First-principles data

When a neutral missing oxygen atom in Mg1 O1 (54-site supercell) is calculated with LDA, the calculated max. energy gap near EF is 2.519 eV and the calculated energy separation between the highest filled and lowest empty states is 2.519 eV. As measured, undoped Mg1 O1 (rocksalt, Fm-3m) has a band gap of 7.5 eV (direct).
We ran PBEsol on substitutional selenium on the nitrogen site (site 2 of 4) in Mo1 N2 Nb1 (space group No. 156) (x_Se = 25%) and found that its electronic density of states near the Fermi level (within about 0.4 eV) is 0.507 states/eV per atom.
We ran PBEsol on a R8 Ge(11-20) slab (space group No. 148) (H-passivated thin film, t = 12.3 Å) and found that its electron affinity χ is 4.0 eV.
We ran PBE on a Co1 H3 Zr1(100) slab (space group No. 63) (5.3 Å thick layer) and found that its surface energy per unit area is 1.8 J/m^2.